Simulation summary

| crystal | symmetry | system | method | remark | result |
|---|---|---|---|---|---|
| ZrO$_2$ (polar orthorhombic Pca2₁) doped with Gd on 6.25% of the cation sublattice and charge-balanced by vacancies on 1.56% of O sites | - | in-plane lattice fixed to the polar phase's (111) plane at +1% biaxial strain, most stable orientation of this phase, one Zr$_{30}$Gd$_2$O$_{63}$ special quasirandom structure | r2SCAN meta-GGA | not checked against measurements | shortest lattice parameter of the pseudocubic cell 5.118 angstrom; intermediate pseudo-cubic cell parameter 5.163 angstrom; longest pseudocubic lattice parameter 5.312 angstrom |
| MgCp2 adsorbed on Si(100)-(2×1), with one H on each dimer atom | - | intact molecule, surface coverage 0.85 nm^-2 | r²SCAN+rVV10 | - | net Bader charge of the adsorbate 0.00 e; adsorbate-induced shift of the vacuum level -0.14 eV |
| In–P bond cleavage in In(OH)$_2$(H$_2$O)-PH$_2$ (a cluster model of InP) by H$_2$SO$_4$ in aqueous solution | - | 3 extra explicit H2O, [preassociated etchant] = 1 M, via initial coordination of the entering group to the metal | ωB97M-V/SMD//B3LYP-D4 | this method missed its lab check; the metal has fewer neighbors than in many solids, so may react far more easily than its film; the metal may hold too few waters; ωB97M-V's barriers on metals are below measured ones | gas-phase electronic energy term in the Gibbs free energy barrier ΔG‡ at 25 °C 127.3 kJ/mol; continuum solvation contribution to ΔG‡ at 25 °C -20.7 kJ/mol; zero-point energy contribution to the Gibbs free energy of activation at 25 °C -18.7 kJ/mol; thermal enthalpy part of the Gibbs energy barrier at 25 °C 1.2 kJ/mol; ΔG‡ − ΔH‡ at 25 °C (entropic term, −TΔS‡) -6.4 kJ/mol |
| monoclinic ZrO$_2$ | - | silicon-for-zirconium substitution (SiZr), defect charge +1, electron spin 1/2, point symmetry ~C1 | DD-PBE0 on HSE06 geometries | - | N↑ − N↓ summed over all O atoms 1.03 electrons; N↑ − N↓ summed over all Si atoms 0.00 electrons; N↑ − N↓ summed over all Zr atoms -0.03 electrons |
| aqueous species Hf(NH$_3$)(OH)$_2$(H$_2$O)$_5$²⁺ | - | eight-coordinate dodecahedral, singlet spin state | B3LYP-D4/C-PCM with no outer waters | - | max. harmonic vib. freq. 3831 cm⁻¹ |
| bare (110)-oriented molybdenum surface | - | N atom (bonded to 2 H, and to 2 Mo of the surface) of intact adsorbed NH2, θ = 0.89 nm⁻² | PBEsol ΔSCF on r²SCAN+rVV10 geometries | not checked against measurements | N 1s chemical shift from nitrogen bonded to 3 H in the free NH$_3$ molecule, vacuum-referenced by adding the adsorbate-free surface's work function -2.67 eV |
| an isolated pair of neutral Li and Ga atoms | - | lowest electronic state found, relative to the separate atoms | scalar-relativistic ωB97M-V | not checked against measurements | interatomic potential at 1.3 Å 6.743 eV; interatomic potential at 1.4 Å 4.702 eV; interatomic potential at 1.5 Å 3.222 eV; interatomic potential at 1.6 Å 2.148 eV; interatomic potential at 1.8 Å 0.833 eV; interatomic potential at 2 Å 0.065 eV |
| gas-phase dissociation MnMe(CO)2⁺ → MnMe(CO) + CO⁺ | - | - | ωB97M-V//ωB97X-D3(BJ) | not checked against measurements; a structure keeps a stray imaginary mode | dissociation energy (T = 0 K) 8.36 eV |
| amorphous In-Ga-Zn oxide (In:Ga:Zn = 2:1:3) | - | metal atom (of those within 4 Å) whose 1s level changes most at an O vacancy (charge +2) | HSE06 on r²SCAN geometries | such values missed their lab check, which had only other elements; a learned potential made the glass | ¹¹⁵In NMR quadrupolar coupling magnitude abs(C_Q), averaged over 4 In sites 410 MHz; lowest absolute value of C_Q(¹¹⁵In) across 4 sites occupied by indium 359 MHz; ¹¹⁵In nuclear quadrupole coupling constant C_Q (absolute value, maximum over 4 indium sites) 461 MHz; spread (1 s.d.) in the absolute value of the nuclear quadrupole coupling constant C_Q of ¹¹⁵In among 4 sites where the atom is indium 42 MHz |
| the reaction Ru(EtCp)(dmpd)* + O* → Ru(EtCp)* + CH3C(CH2)CHC(CH3)CH2O* on Ru(0001) | - | dmpd: 2,4-dimethylpentadienyl | harmonic transition-state theory on optB88-vdW//rev-vdW-DF2 | the same calculation in rev-vdW-DF2 missed its lab check on barriers; an adsorbed state has a lower form, perhaps behind a barrier; the path may rise further; a lower path, on which other bonds change too, may exist; only an estimate, as no saddle converged | log10 k$_{fwd}$ (s⁻¹ per site, unit coverages) at 200 °C -1.2; log10 k$_{fwd}$ (s⁻¹ per site, unit coverages) at 300 °C 1.1; log10 k$_{fwd}$ (s⁻¹ per site, unit coverages) at 400 °C 2.7 |
| amorphous Al2O3 with 7.2 OH per nm² | - | reaction [C2H3O2]* + HfCl4 → Cl* + [C2H3O2]HfCl3* at a full inhibitor layer of acetic acid (bound by AcOH + OH* → C2H3O2* + H2O; 5.4 per nm²), 1.11 nm² cell | rev-vdW-DF2//r²SCAN+rVV10 | not checked against measurements; one patch of a glass that a learned potential made; the reference layer relaxed to a lower form; the slab has a lower form | saddle-point energy relative to the isolated reactants 0.56 eV; activation barrier from the adsorbed state 2.06 eV; energy of the adsorbed products relative to the separated reactants 0.55 eV |
| product-side complex along the gas-phase abstraction path from MoOF$_4$ + SiCl$_3$ to MoOF$_3$ + SiCl$_3$F | - | total electron spin 1/2 | ωB97X-D3(BJ) | - | ΔS with respect to the free reactants at 298 K and 1 bar -146.2 J/(mol K); Hirshfeld fragment charge (first reactant) -0.29 e; fragment spin population of reactant 1 1.00 |
| a-HfO$_2$ slab with 6.7 surface OH per nm² | - | reaction Hf(NEtMe)4 → HfC12H32N4(H)* (in which the surface's O-H bond parts, with what it took from the surface in brackets; Hf(NEtMe)4 = tetrakis(ethylmethylamido)hafnium) at a full inhibitor layer of butylphosphonic acid (bound by BuPO3H2 + OH* → PC4H10O3* + H2O; 3.3 per nm²), less one molecule per cell,, 1.19 nm² supercell | HSE06-D3(BJ)//r²SCAN+rVV10 | not checked against measurements; from a constrained structure, not a true saddle; one patch of a glass that a learned potential made | saddle-point energy relative to the isolated reactants -1.33 eV; ΔE$_{TS}$, inhibited minus uninhibited surface, each at its best site 0.42 eV |
| gas-phase reaction NH$_2$I⁻ (weakly bound complex) → NH$_2$⁻ + I | - | - | ωB97M-V//ωB97X-D3(BJ) | not checked against measurements | dissociation energy (T = 0 K) 2.60 eV |
| amorphous SiBCN with 8% H (modelled as Si28B24N54C8H10) | - | reaction Si-C + H2O → Si-OH + H-C of one molecule with one Si-C bond, at one 2.01 Å bond picked as typical, with the attacked Si bonded to 2 N and 2 C, and the leaving C to 4 Si at angles of 91°, 115° and 117° to the bond | transition-state theory on r²SCAN+rVV10 | not checked against measurements; the glass is a bond-switching model; this glass's gap and easiest reactions may be those of defects; may be several orders of magnitude too high; rough, as the saddle's unstable mode wasn't resolved; no tunnelling or back reaction | common logarithm of the rate constant in s⁻¹ at T = 25 °C, given a molecule neighboring the bond 11.8; log10 of the number of reactions per bond per second at 25 °C when equilibrated with the gas at 1 bar -62.5 |
| gas-phase reaction Si(NMe2)3(NEtMe) → Si(NHMe)(NMe2)3 + C2H4 | - | - | ωB97M-V//PBE0-D3(BJ) | not checked against measurements | ΔH$_{rxn}$ at 298 K 82.4 kJ/mol; ΔG$_r$ at 298 K and 1 bar 30 kJ/mol; ΔG$_r$ at 500 K and 1 bar -7 kJ/mol; ΔG$_r$ at 700 K and 1 bar -44 kJ/mol |
| amorphous form of Ga$_2$O$_3$ | - | Ga atom (neighbours O at 1.82, 1.86, 1.92, 1.99 and 2.21 Å; nearest metal Ga at 3.09 Å; 4.5 Å from the defect) at an O vacancy (charge +1; the missing O was bonded to 3 Ga; nearest metals Ga at 1.8 Å, Ga at 1.8 Å, Ga at 2.8 Å, Ga at 3.1 Å and Ga at 3.6 Å) | LAK on r²SCAN geometries | a learned potential made the glass; this form is never the stable one in HSE06 | s-channel spin population in the atom's projector augmented-wave sphere 0.004 electrons; p-orbital spin population in the atom's PAW sphere 0.004 electrons; d-projected spin population within the atomic PAW sphere 0.001 electrons |
| IrH(PF$_3$)$_4$(g) + 9/2 N$_2$O(g) → Ir(s) + 4 POF$_3$(g) + 9/2 N$_2$(g) + 1/2 H$_2$O(g) | - | - | rev-vdW-DF2 | this method missed its lab check, putting depositions too far uphill | reaction energy without zero-point or thermal corrections -11.53 eV; reaction free energy at 200 °C with each gas at 1 bar -14.08 eV; reaction free energy at 300 °C with each gas at 1 bar -14.56 eV; reaction free energy at 400 °C with each gas at 1 bar -15.04 eV |
| gas-phase reaction SbH2(NEtMe) → SbH2 + NEtMe | - | - | CCSD(T)//PBE0-D3(BJ) | not checked against measurements | BDE_298 205.6 kJ/mol |
| Al vacancy on Al-terminated fluorite AuAl2(111) | - | non-reconstructed surface, lowest-γ termination | r²SCAN + transition-state theory with r²SCAN vibrations | this method missed its lab check on pure metals' adatoms; this ideal face wouldn't be stable in equilibrium | log10 of the defect diffusivity in cm²/s at 300 °C -9.0; log10(δD_s / cm³ s⁻¹) at 100 °C, stoichiometric crystal -25.9; log10(δD_s / cm³ s⁻¹) at 300 °C, stoichiometric crystal -20.1; log10(δD_s / cm³ s⁻¹) at 400 °C, stoichiometric crystal -18.5 |
| wurtzite GaN | P6$_3$mc | mercury-for-gallium substitution (HgGa), total magnetization (μB): 2 for q = +1, 1 for q = 0 | r2SCAN meta-GGA | one charge would lose its carrier to a band; the carrier changes its orbital on the way; such barriers missed their lab check, and real ones can be far lower | classical hole trapping barrier from configuration-coordinate potential energy curves, defect charge 0 before capture 0.07 eV |
| Hf-doped anatase TiO$_2$ (2 Hf replacing Ti per 8 f.u.) | - | one special quasirandom structure, unstressed, P-1, a ≤ b in the ideal anatase setting, single-domain constant-strain response at 0 K | DFT (PBEsol) | the same calculation in r2SCAN+rVV10 missed its lab check; functionals give different space groups | large-signal permittivity along a over ±1 MV/cm 95.4; change in a-axis polarization from 0 to 1 MV/cm 8.36 μC cm⁻²; energy stored per unit volume at 1 MV/cm in the a direction 3.69 J/cm³ |
| CHCHC adsorbate on PtSi(011) with Si termination, indexed with axes b < a < c | - | - | RPBE//rev-vdW-DF2 | the same calculation in rev-vdW-DF2 missed its lab check | E$_f$ (vs. CH$_4$(g), H$_2$(g)) 5.69 eV |
| Ce-doped t-ZrO$_2$ (P42/nmc, 6.25% Ce on cation sites) | - | in-plane lattice fixed to the polar phase's (111) plane at -2% biaxial strain, most stable orientation of this phase, one Zr$_{30}$Ce$_2$O$_{64}$ special quasirandom structure | DFT (PBEsol) | not checked against measurements | shortest lattice parameter of the pseudocubic cell 5.072 angstrom; intermediate pseudo-cubic cell parameter 5.077 angstrom; longest pseudocubic lattice parameter 5.198 angstrom |
| amorphous gallium-zinc oxide (5:1 Ga:Zn) | - | Ga atom (neighbours O at 1.86, 1.88, 1.89 and 1.90 Å; nearest metal Ga at 2.95 Å; 4.06 Å from the defect) at an O vacancy (charge +1; the missing O was bonded to 3 Ga; nearest metals Ga at 1.9 Å, Ga at 2.1 Å, Ga at 2.2 Å, Zn at 2.9 Å and Ga at 3.0 Å) | r2SCAN meta-GGA | a learned potential made the glass; it may ionize in a larger cell; this form is never the stable one in HSE06 | s-channel spin population in the atom's projector augmented-wave sphere 0.007 electrons; p-orbital spin population in the atom's PAW sphere 0.004 electrons; d-projected spin population within the atomic PAW sphere 0.001 electrons |
| Me2AlCl on bare Re(0001) | - | intact molecule, surface coverage 0.95 nm^-2 | rev-vdW-DF2 | at best metastable, as a reacted form is lower in r2SCAN+rVV10 | shortest Al_ads–Re_surf bond distance 2.63 angstrom |
| H_ad–Cr_W complex, free-standing 2H-phase WS$_2$ single layer | - | - | HSE06 hybrid DFT | such sites, shapes and spins missed their lab check | nearest-neighbor Cr–S distance in charge state +1 2.30 angstrom; Q$_B$(Cr) at q = +1 1.20 e; nearest-neighbor H–S distance in charge state +1 1.35 angstrom; H atom height h relative to the outer atomic plane of the sheet at charge +1 1.19 angstrom; Q$_B$(H) at q = +1 0.10 e; nearest-neighbor Cr–S distance in charge state 0 2.30 angstrom |
| TiO$_2$ anatase | - | (100) film at -1% biaxial strain, space group Imma, the ideal anatase cell's axes, single domain at 0 K and fixed strain | DFT (PBEsol) | the same calculation in r2SCAN+rVV10 missed its lab check | out-of-plane dielectric constant between fields of ±1 MV/cm 71.5; induced OOP polarization at a bias field of 1 MV/cm 6.24 μC cm⁻²; dielectric energy storage density under a field of 1 MV/cm perpendicular to the film 3.10 J/cm³ |
| α-quartz SiO$_2$ | - | vacancy–hydrogen complex (v$_{Si}$–H$_{i}$), charge 0, spin 1/2, about C1 symmetry, nucleus: Si with 4 O at 1.59 to 1.71 Å, 2.46 Å from the atom with the most spin | PBEsol on HSE06 geometries | the isotropic part lacks core polarization | Fermi-contact hyperfine coupling a for silicon-29 10.7 MHz; ²⁹Si anisotropic hyperfine parameter b (with A∥ = a + 2b) 0.73 MHz |
| Si(OH)(OSiH$_3$)$_3$···CH$_3$NH$_2$ product complex formed from NH$_3$ and Si(OCH$_3$)(OSiH$_3$)$_3$ in the gas phase | - | singlet; second reactant: a molecular model of a methoxy group; surface modeled: silica | r²SCAN-D4//ωB97X-D3(BJ) | not checked against measurements | enthalpy relative to the separated reactants at 298 K -54.1 kJ/mol |
| gas-phase reaction In(NEtMe) → InH + MeN=CHMe | - | - | transition-state theory on CCSD(T)//PBE0-D3(BJ) | not checked against measurements; the saddle lies below the separated products | log10 of the first-order rate coefficient at the high-pressure limit, in s⁻¹, at 200 °C 0.0; log10 of the first-order rate coefficient at the high-pressure limit, in s⁻¹, at 300 °C 2.4; log10 of the first-order rate coefficient at the high-pressure limit, in s⁻¹, at 400 °C 4.1 |
| adsorption of AlCl3 on fluorinated wurtzite ZnO(0001) carrying 5.6 bridging F per square nanometre | - | coverage 0.92 per nm², intact | RPBE-D3//r²SCAN+rVV10 | not checked against measurements; partly dissociated, with a bond stretched by over 18%; the slab has an unscreened polarization field; counts from the monomer, though the vapour can be largely dimers; at best metastable, as a reacted form is lower in r2SCAN+rVV10; a bond of the surface opens | adsorption energy E$_{ads}$ (negative = exothermic) -3.21 eV |